| crystal | symmetry | case | method | remark | result | measured |
|---|---|---|---|---|---|---|
| GaO | Pnnm | temperature: 300 | Boltzmann equation in r2SCAN | - | mean κ$_{lat}$ at room temperature obtained by solving the phonon Boltzmann equation with r2SCAN force constants 21.53 W/(m·K); κ$_{lat}$ along the lowest-conductivity axis (T = 300 K, r²SCAN) 12.8 W/(m·K); max/min LTC anisotropy at room temperature (DFT-r2SCAN + BTE) 2.30; average relative linewidth ⟨Γ/ω⟩ at room temperature from the r2SCAN phonon Boltzmann equation 0.89 %; relative coherence contribution to the lattice thermal conductivity at room temperature (BTE, r2SCAN) 0.48 % | - |
| Li$_3$Be$_3$As$_2$P | P4/nmm | temperature: 300 | Boltzmann equation in r2SCAN | - | mean κ$_{lat}$ at room temperature obtained by solving the phonon Boltzmann equation with r2SCAN force constants 6.51 W/(m·K); κ$_{lat}$ along the lowest-conductivity axis (T = 300 K, r²SCAN) 2.13 W/(m·K); r2SCAN anisotropy ratio (max/min) of the lattice thermal conductivity κ$_L$ at room temperature 4.1; average frequency-normalised phonon broadening at room temperature at the r2SCAN level 2.7 %; relative coherence contribution to the lattice thermal conductivity at room temperature (BTE, r2SCAN) 5.06 % | - |
| Be$_2$GeSiN$_4$ | I-4 | temperature: 300 | Boltzmann equation in r2SCAN | - | mean κ$_{lat}$ at room temperature obtained by solving the phonon Boltzmann equation with r2SCAN force constants 96.11 W/(m·K); κ$_{lat}$ along the lowest-conductivity axis (T = 300 K, r²SCAN) 89.0 W/(m·K); max/min LTC anisotropy at room temperature (DFT-r2SCAN + BTE) 1.22; average relative linewidth ⟨Γ/ω⟩ at room temperature from the r2SCAN phonon Boltzmann equation 0.19 %; relative coherence contribution to the lattice thermal conductivity at room temperature (BTE, r2SCAN) 0.09 % | - |
| NaGeB$_3$ | R-3m | temperature: 300 | Boltzmann equation in r2SCAN | - | mean κ$_{lat}$ at room temperature obtained by solving the phonon Boltzmann equation with r2SCAN force constants 13.26 W/(m·K); κ$_{lat}$ along the lowest-conductivity axis (T = 300 K, r²SCAN) 9.20 W/(m·K); max/min LTC anisotropy at room temperature (DFT-r2SCAN + BTE) 1.66; average relative linewidth ⟨Γ/ω⟩ at room temperature from the r2SCAN phonon Boltzmann equation 1.68 %; relative coherence contribution to the lattice thermal conductivity at room temperature (BTE, r2SCAN) 1.76 % | - |
| Sc$_2$SeS$_2$ | Immm | temperature: 300, grain: 20 | Boltzmann equation in r2SCAN+rVV10 | - | mean κ$_{lat}$ at room temperature obtained by solving the phonon Boltzmann equation with r2SCAN force constants 10.35 W/(m·K); r2SCAN BTE phonon thermal conductivity κ$_{ph}$ in the direction of poorest heat conduction at room temperature 7.64 W/(m·K); max/min LTC anisotropy at room temperature (DFT-r2SCAN + BTE) 1.69; average relative linewidth ⟨Γ/ω⟩ at room temperature from the r2SCAN phonon Boltzmann equation 1.38 %; relative coherence contribution to the lattice thermal conductivity at room temperature (BTE, r2SCAN) 1.46 %; orientationally averaged lattice contribution to the thermal conductivity for a crystallite size of 20 nm at room temperature (vdW-corrected r2SCAN) 4 W/(m·K) | - |
| YGeSbTe$_4$ | Pnma | temperature: 300 | Boltzmann equation in r2SCAN+rVV10 | - | mean κ$_{lat}$ at room temperature obtained by solving the phonon Boltzmann equation with r2SCAN force constants 0.95 W/(m·K); r2SCAN BTE phonon thermal conductivity κ$_{ph}$ in the direction of poorest heat conduction at room temperature 0.65 W/(m·K); max/min LTC anisotropy at room temperature (DFT-r2SCAN + BTE) 2.25; average relative linewidth ⟨Γ/ω⟩ at room temperature from the r2SCAN phonon Boltzmann equation 2.03 %; relative coherence contribution to the lattice thermal conductivity at room temperature (BTE, r2SCAN) 13.46 % | - |
| 3C-SiC | F-43m | temperature: 300, grain: 20 | Boltzmann equation in r2SCAN | - | mean κ$_{lat}$ at room temperature obtained by solving the phonon Boltzmann equation with r2SCAN force constants 491.78 W/(m·K); r2SCAN BTE phonon thermal conductivity κ$_{ph}$ in the direction of poorest heat conduction at room temperature 491.78 W/(m·K); max/min LTC anisotropy at room temperature (DFT-r2SCAN + BTE) 1.00; average relative linewidth ⟨Γ/ω⟩ at room temperature from the r2SCAN phonon Boltzmann equation 0.13 %; relative coherence contribution to the lattice thermal conductivity at room temperature (BTE, r2SCAN) 0.67 %; orientationally averaged lattice thermal conductivity κ$_{lat}$ for 20 nm grains at room temperature from the Boltzmann transport equation with r2SCAN 37.52 W/(m·K) | thermal conductivity 490 W/(m K) (β (3C), single crystal, 300 K) |
| Hf$_4$Zr$_6$Rh$_9$AuSn$_2$Bi$_8$ | P-4 | temperature: 300 | Boltzmann equation in r2SCAN | - | mean κ$_{lat}$ at room temperature obtained by solving the phonon Boltzmann equation with r2SCAN force constants 6.08 W/(m·K); r2SCAN BTE phonon thermal conductivity κ$_{ph}$ in the direction of poorest heat conduction at room temperature 5.88 W/(m·K); max/min LTC anisotropy at room temperature (DFT-r2SCAN + BTE) 1.10; average relative linewidth ⟨Γ/ω⟩ at room temperature from the r2SCAN phonon Boltzmann equation 0.62 % | - |
| Ca$_2$Mg$_2$AlON$_3$ | P3m1 | temperature: 300, grain: 20 | Boltzmann equation in r2SCAN | - | mean κ$_{lat}$ at room temperature obtained by solving the phonon Boltzmann equation with r2SCAN force constants 12.18 W/(m·K); r2SCAN BTE phonon thermal conductivity κ$_{ph}$ in the direction of poorest heat conduction at room temperature 7.23 W/(m·K); max/min LTC anisotropy at room temperature (DFT-r2SCAN + BTE) 2.03; average relative linewidth ⟨Γ/ω⟩ at room temperature from the r2SCAN phonon Boltzmann equation 1.44 %; relative coherence contribution to the lattice thermal conductivity at room temperature (BTE, r2SCAN) 2.75 %; r2SCAN orientationally averaged lattice thermal conductivity κ$_{lat}$ for 20 nm grains at room temperature 5.6 W/(m·K) | - |
| LaGaTeO$_6$ | P312 | temperature: 300 | Boltzmann equation in r2SCAN | - | mean κ$_{lat}$ at room temperature obtained by solving the phonon Boltzmann equation with r2SCAN force constants 7.18 W/(m·K); κ$_{lat}$ along the lowest-conductivity axis (T = 300 K, r²SCAN) 6.50 W/(m·K); max/min LTC anisotropy at room temperature (DFT-r2SCAN + BTE) 1.16; average relative linewidth ⟨Γ/ω⟩ at room temperature from the r2SCAN phonon Boltzmann equation 1.49 %; relative coherence contribution to the lattice thermal conductivity at room temperature (BTE, r2SCAN) 3.11 % | - |
| AgCuSc$_2$Te$_4$ | R3m | temperature: 300 | Boltzmann equation in r2SCAN | - | mean κ$_{lat}$ at room temperature obtained by solving the phonon Boltzmann equation with r2SCAN force constants 1.44 W/(m·K); r2SCAN BTE phonon thermal conductivity κ$_{ph}$ in the direction of poorest heat conduction at room temperature 1.06 W/(m·K); max/min LTC anisotropy at room temperature (DFT-r2SCAN + BTE) 1.54; average relative linewidth ⟨Γ/ω⟩ at room temperature from the r2SCAN phonon Boltzmann equation 4.72 %; relative coherence contribution to the lattice thermal conductivity at room temperature (BTE, r2SCAN) 9.43 % | - |
| ilmenite-type MgSnO$_3$ | - | temperature: 300, grain: 20 | Boltzmann equation in r2SCAN | - | mean κ$_{lat}$ at room temperature obtained by solving the phonon Boltzmann equation with r2SCAN force constants 14.00 W/(m·K); r2SCAN BTE phonon thermal conductivity κ$_{ph}$ in the direction of poorest heat conduction at room temperature 13.62 W/(m·K); max/min LTC anisotropy at room temperature (DFT-r2SCAN + BTE) 1.04; average relative linewidth ⟨Γ/ω⟩ at room temperature from the r2SCAN phonon Boltzmann equation 1.24 %; relative coherence contribution to the lattice thermal conductivity at room temperature (BTE, r2SCAN) 2.01 %; r2SCAN orientationally averaged lattice thermal conductivity κ$_{lat}$ for 20 nm grains at room temperature 4.1 W/(m·K) | MgSnO3 (phase not stated): thermal conductivity 0.0761 W/(cm K) (317.3 K, bulk density 5.18 g/cm3, water absorption 0.26%) |
| ZnB2Se4 | No. 82 | temperature: 300, grain: 20 | Boltzmann equation in r2SCAN | - | mean κ$_{lat}$ at room temperature obtained by solving the phonon Boltzmann equation with r2SCAN force constants 12.68 W/(m·K); r2SCAN BTE phonon thermal conductivity κ$_{ph}$ in the direction of poorest heat conduction at room temperature 11.81 W/(m·K); max/min LTC anisotropy at room temperature (DFT-r2SCAN + BTE) 1.22; average relative linewidth ⟨Γ/ω⟩ at room temperature from the r2SCAN phonon Boltzmann equation 0.60 %; relative coherence contribution to the lattice thermal conductivity at room temperature (BTE, r2SCAN) 0.65 %; r2SCAN orientationally averaged lattice thermal conductivity κ$_{lat}$ for 20 nm grains at room temperature 3 W/(m·K) | - |
| Ge4Se3S | R3m | temperature: 300 | Boltzmann equation in r2SCAN+rVV10 | - | mean κ$_{lat}$ at room temperature obtained by solving the phonon Boltzmann equation with r2SCAN force constants 4.63 W/(m·K); r2SCAN BTE phonon thermal conductivity κ$_{ph}$ in the direction of poorest heat conduction at room temperature 0.58 W/(m·K); max/min LTC anisotropy at room temperature (DFT-r2SCAN + BTE) 11.56; average relative linewidth ⟨Γ/ω⟩ at room temperature from the r2SCAN phonon Boltzmann equation 2.02 %; relative coherence contribution to the lattice thermal conductivity at room temperature (BTE, r2SCAN) 2.69 % | - |
| Cu$_6$Mn$_2$S$_5$ | Cc | temperature: 300 | Boltzmann equation in r2SCAN | without scattering by spins | mean κ$_{lat}$ at room temperature obtained by solving the phonon Boltzmann equation with r2SCAN force constants 0.94 W/(m·K); r2SCAN BTE phonon thermal conductivity κ$_{ph}$ in the direction of poorest heat conduction at room temperature 0.75 W/(m·K); max/min LTC anisotropy at room temperature (DFT-r2SCAN + BTE) 1.39 | - |
| MgZr(BO$_3$)$_2$ | R-3 | temperature: 300 | Boltzmann equation in r2SCAN | - | mean κ$_{lat}$ at room temperature obtained by solving the phonon Boltzmann equation with r2SCAN force constants 9.16 W/(m·K); r2SCAN BTE phonon thermal conductivity κ$_{ph}$ in the direction of poorest heat conduction at room temperature 7.76 W/(m·K); max/min LTC anisotropy at room temperature (DFT-r2SCAN + BTE) 1.27; average relative linewidth ⟨Γ/ω⟩ at room temperature from the r2SCAN phonon Boltzmann equation 1.23 %; relative coherence contribution to the lattice thermal conductivity at room temperature (BTE, r2SCAN) 3.18 % | - |